Simulation summary

When the 8-formula-unit SrTiO3 perovskite supercell with 4 Ba substituted for Sr (one quasi-random cell, (001) film clamped to the lattice of SrMoO3, space group Cc, pseudocubic axes a ≤ b) is calculated with r²SCAN+rVV10 (remark: not checked against measurements; for one orientation of the dopants), the cell parameter a is 3.961 Å, the unit-cell edge length b is 3.961 Å, the cell length c is 3.937 Å, the V_cell/Z is 61.77 Å^3, the mean octahedron–anion–octahedron bond angle is 173.9 deg and the maximum absolute deviation of the lattice angles α, β, γ from 90° is 0.1 deg. We ran r2SCAN on dimagnesium plumbide in Pnma (b is the shortest and c the longest lattice vector) and found that its a-axis lattice constant is 7.629 Å, its cell parameter along the b axis is 4.506 Å and its unit cell dimension c is 8.634 Å.